First-principles data

isolated Mn adatom on Ti(0001) under 3% biaxial tensile strain / PBEsol (remark: functionals disagree on its spin) / distance to the nearest Ti atom (at the easiest hop's saddle) 2.08 Å / height above the clean surface's outermost atom (at the easiest hop's saddle) 1.38 Å / magnitude of its Hirshfeld spin moment (at the easiest hop's saddle) 0.23 μB